Simulation summary

the reaction MoH2Cp2* → MoH2(Cp)* + (Cp)* on Mo(110) precovered with 4.6 H per nm² (1.75 nm² cell) was studied in r²SCAN+rVV10//rev-vdW-DF2 (remark: the same calculation in rev-vdW-DF2 missed its lab check on clean surfaces' barriers; the clean surface was searched harder than the layer; the clean surface's value is doubtful), where its difference in gas-referenced transition-state energy between the covered and clean surfaces (covered − clean) equals 0.12 eV.